We ran r²SCAN on the (110) surface of monoclinic antimony pentoxide (Sb2O5) [No. 15] (O termination above SbO) and found that its isotropic surface stress f (tensile positive) is 0.6 N/m.
We ran r²SCAN on the (110) surface of RhCuGa2 [Cmme] (ending in RhCuGa2 over RhCuGa2) and found that its isotropic surface stress f (tensile positive) is 3.0 N/m.
We ran r²SCAN on the (110) surface of tetragonal Ho2Cu2In [No. 127] (a half layer of In termination above Ho) and found that its isotropic surface stress f (tensile positive) is 0.7 N/m.
When the (10-1) surface of monoclinic BiSb3S6 [No. 11] (Sb termination above S and S) is calculated with r²SCAN+rVV10, the isotropic surface stress f (tensile positive) is 0.5 N/m.
When the (331) surface of cubic ZrO2 [Fm-3m] (ending in O over Zr) is calculated with r²SCAN, the isotropic surface stress f (tensile positive) is 2.8 N/m.
When the (10-10) surface of hcp silver [No. 194] (Ag termination above Ag) is calculated with r²SCAN, the isotropic surface stress f (tensile positive) is 1.1 N/m.
When the (010) surface of monoclinic AgCd2GaSe2S2 [No. 8] (AgCd2GaSe2S2 termination above AgCd2GaSe2S2) is calculated with r²SCAN+rVV10, the isotropic surface stress f (tensile positive) is 0.5 N/m.
When the (001) surface of tetragonal Ca5Zn2In [No. 140] (a half layer of In termination above 2 Ca) is calculated with r²SCAN, the isotropic surface stress f (tensile positive) is -0.2 N/m.